{"formula": "cubic AgAl3", "sg": "Pm-3m", "case": "constrained to the CuAl3 lattice", "xc": "PET-MAD-S 1.6 (machine-learned potential)", "remark": "without LO-TO splitting", "top optical phonon [cm-1]": 378}
{"formula": "tetragonal OsAl2", "sg": "I4/mmm", "xc": "GGA-PBEsol", "remark": "without LO-TO splitting", "top optical phonon [cm-1]": 465}